Computed values

r2SCAN meta-GGA predicts that Sn4Ni (I4/mmm, No. 139) ((001) in-plane biaxial strain of -1.2%) has a lowest optical phonon frequency at Γ (imaginary shown as negative) of 37.26 cm-1.